Mg₂MnSe₃ (space group Imm2), (100) surface plane, t_film = 6.3 Å by HSE12 (remark: not the ground state) → electron affinity 3.0 eV
D019 Fe₃Ga, (101̄0) surface plane, t_film = 13.2 Å by HSE06 (remark: doubtful) → work function 4.5 eV
SrMgZn₂F₈ (space group Cmmm), (100) surface plane, t_film = 10.1 Å by HISS → ionization potential 10.7 eV
Ag₂BrCl₃ (space group Pm), ultrathin sheet, 5 layers thick by r2SCAN+D3(BJ) → mean distance to the nearest neighbour 2.487 Å, height between the outermost atoms 25.72 Å, mean spacing of the layers 5.650 Å
Hf₃GaN (space group Cmcm), neutral v(Hf) center (15-fold site), 30-atom cell, chemical potentials of the pure elements by PBEsol → formation energy 3.4 eV
InAl3P2Sb2 (space group R3m), (11-20) surface, 10.5 Å film by N12-SX → calculated smallest direct gap 1.578 eV
Mg₃CdZnS₃Se₂ (space group Cm) by sX-LDA → calculated band gap 2.7 eV
face-centered cubic Pt, Nb(Pt) center, x_Nb = 6.25% by LDA → density of states within about 0.4 eV of the Fermi level 1.192 states/eV per atom
Mg₄Rh₂AuCu (space group R3̄m) by r2SCAN → lattice constant a 4.425 Å, lattice constant c 21.71 Å
Ru₇B₃ (space group P6₃mc), P(B) center, 1 in every 12 substituted by vdW-DF2 → density of states within about 0.4 eV of the Fermi level 0.899 states/eV per atom
KLiBr₂ (space group Cmcm) by HSE06 → volume 30 Å³/atom
CoNiCu6 (space group P3m1), (11-20) surface, 5.0 Å film by HSE06 → work function 4.3 eV
LaBiO₃ (space group P2₁/c), (010) surface plane, t_film = 9.5 Å by HSE06 → calculated band gap 3.8 eV
BaI₂O₆ (space group C2/c) by RS-DDH → calculated widest gap near the Fermi level 6.317 eV, calculated gap between filled and empty levels 6.317 eV
AgBS₂, (001)-oriented film, thickness ≈ 9 Å, indices referred to the ordered cell, Te substituted for the outermost S by PBEsol → mean distance to the nearest neighbour 2.028 Å, height between the outermost atoms 9.452 Å, distance from a replaced site to the nearest atom of the rest of the film 2.096 Å
CaPb₄S₅ (space group Immm) by PBEsol → hole mass (harmonic mean over directions) 0.202 m_e, shear modulus (Hill average) 32.87 GPa, Young's modulus (Hill average) 83.47 GPa, Poisson's ratio (Hill average) 0.270, longitudinal speed of sound in a polycrystal 3.917 km/s